1. amorphous InGaZnO4 generated with a cooling rate of 3 K/ps, O atom (bonded to 1 In, 1 Ga and 1 Zn at 1.88 to 2.12 Å), quenched structure 5, no defects: r2SCAN (remark: such values missed their lab check; a learned potential made the glass) C_Q (e²qQ/h) of ¹⁷O 4.15 MHz, asymmetry parameter η of the electric field gradient tensor 0.43
2. a-In-Ga-O (cation ratio In:Ga = 1:5), O atom (bonded to 3 Ga; 1.84 Å from the defect) at interstitial H (charge -1; as a hydroxyl; nearest metals Ga at 2.6 Å, Ga at 2.6 Å, In at 2.8 Å, Ga at 3.1 Å and Ga at 3.1 Å): HSE06 on r²SCAN geometries (remark: such values missed their lab check; a learned potential made the glass; metals trap two of the electrons, and in HSE06 such forms are almost never as stable as charge +1) C_Q (e²qQ/h) of ¹⁷O 4.74 MHz
3. a-In–Ga–Zn–O with cation ratio In:Ga:Zn = 2:2:1, O atom (bonded to 1 In and 2 Ga at 1.87 to 2.16 Å), quenched structure 1, no defects: r2SCAN (remark: such values missed their lab check; a learned potential made the glass) C_Q (e²qQ/h) of ¹⁷O 5.65 MHz, asymmetry parameter η of the electric field gradient tensor 0.56
4. a-Ga-Zn-O (cation ratio Ga:Zn = 1:1), O atom (bonded to 2 Ga and 1 Zn; 2.73 Å from the defect) at interstitial H (charge -1; as H on metal; nearest metals Zn at 1.7 Å, Zn at 1.8 Å, Ga at 2.5 Å, Zn at 3.1 Å and Ga at 3.3 Å): HSE06 on r²SCAN geometries (remark: such values missed their lab check; a learned potential made the glass; usually not the lowest form at this charge) C_Q (e²qQ/h) of ¹⁷O 6.13 MHz
5. amorphous In-Ga-Zn oxide (In:Ga:Zn = 3:1:2), O atom (bonded to 2 Ga and 1 Zn; 3.09 Å from the defect) at interstitial H (charge -1; as a hydroxyl; nearest metals In at 2.7 Å, In at 2.8 Å, In at 2.8 Å, Ga at 2.9 Å and Zn at 3.3 Å): r2SCAN (remark: such values missed their lab check; a learned potential made the glass; it may ionize in a larger cell; metals trap two of the electrons, and in HSE06 such forms are almost never as stable as charge +1) C_Q (e²qQ/h) of ¹⁷O 4.78 MHz, asymmetry parameter η of the electric field gradient tensor 0.14
6. a-In–Ga–Zn–O with cation ratio In:Ga:Zn = 2:1:1, O atom (bonded to 3 In and 1 Zn; 3.26 Å from the defect) at an O vacancy holding one H (charge +1; as H on metal; the missing O was bonded to 3 In and 1 Zn; nearest metals Zn at 1.9 Å, In at 2.2 Å, In at 2.4 Å, In at 2.6 Å and In at 3.5 Å): HSE06 on r²SCAN geometries (remark: such values missed their lab check; a learned potential made the glass) C_Q (e²qQ/h) of ¹⁷O -3.39 MHz
7. amorphous In-Ga-Zn oxide (In:Ga:Zn = 1:2:1), O atom (bonded to 1 Ga and 2 Zn; to 2 Ga and 1 Zn without the defect; 3.40 Å from the defect) at interstitial H (charge +1; as a hydroxyl; nearest metals Ga at 2.4 Å, Ga at 2.4 Å, Ga at 2.7 Å, Ga at 2.8 Å and Ga at 3.2 Å): r2SCAN (remark: such values missed their lab check; a learned potential made the glass; includes a lasting rearrangement of the glass) C_Q (e²qQ/h) of ¹⁷O -3.06 MHz, asymmetry parameter η of the electric field gradient tensor 0.69
8. amorphous In-Ga-Zn oxide (In:Ga:Zn = 3:1:1), O atom (bonded to 2 In, 1 Ga and 1 Zn; 3.78 Å from the defect) at interstitial H (charge +1; as a hydroxyl; nearest metals Zn at 2.4 Å, In at 2.6 Å, Ga at 2.7 Å, In at 3.1 Å and In at 3.1 Å): LAK on r²SCAN geometries (remark: such values missed their lab check; a learned potential made the glass; the sign means little, as η is near 1) C_Q (e²qQ/h) of ¹⁷O 2.11 MHz
9. amorphous In-Ga-Zn oxide (In:Ga:Zn = 5:1:3), O atom (bonded to 1 Ga and 2 Zn at 1.82 to 2.00 Å), defect-free, quenched sample 4: LAK on r²SCAN geometries (remark: such values missed their lab check; a learned potential made the glass) C_Q (e²qQ/h) of ¹⁷O 4.14 MHz
10. a-In–Ga–Zn–O with cation ratio In:Ga:Zn = 3:2:1, O atom (bonded to 2 In, 1 Ga and 1 Zn; 2.73 Å from the defect) at an O vacancy holding one H (charge +1; as H on metal; the missing O was bonded to 2 In and 2 Ga; nearest metals In at 2.0 Å, Ga at 2.3 Å, In at 2.3 Å, Ga at 2.4 Å and In at 2.9 Å): r2SCAN (remark: such values missed their lab check; a learned potential made the glass) C_Q (e²qQ/h) of ¹⁷O -4.24 MHz, asymmetry parameter η of the electric field gradient tensor 0.63
11. amorphous Ga2O3, O atom (bonded to 3 Ga; 3.75 Å from the defect) at interstitial H (charge -1; as a hydroxyl; nearest metals Ga at 2.0 Å, Ga at 2.5 Å, Ga at 2.5 Å, Ga at 3.1 Å and Ga at 3.7 Å): HSE06 on r²SCAN geometries (remark: such values missed their lab check; a learned potential made the glass; metals trap two of the electrons, and in HSE06 such forms are almost never as stable as charge +1) C_Q (e²qQ/h) of ¹⁷O 6.31 MHz
12. a-In-Zn-O (cation ratio In:Zn = 1:3), O atom (bonded to 2 In and 2 Zn at 1.91 to 2.33 Å), quenched structure 3, no defects: LAK on r²SCAN geometries (remark: such values missed their lab check; a learned potential made the glass) C_Q (e²qQ/h) of ¹⁷O -2.63 MHz